| Compound | Case | Theory | Remark | Average S-Si bond length to the surface [angstrom] | Mean Bader charge of the largest adsorbed fragment of a molecule [e] | Change in cell dipole moment relative to the uninhibited surface, positive with the positive end outward [e Å] |
|---|---|---|---|---|---|---|
| a-Si<sub>3</sub>N<sub>4</sub> with 4.3 NH<sub>2</sub>/nm² and 4.3 NH/nm² | full inhibitor layer of ethanethiol (bound by EtSH + NH2* → C2H5S* + NH3), in-plane cell area 1.16 nm², areal density of 3.4 molecules/nm² | r2SCAN+rVV10 | one patch of a glass that a learned potential made; the slab has a lower form; this layer may not form | 2.16 | -0.71 | -0.40 |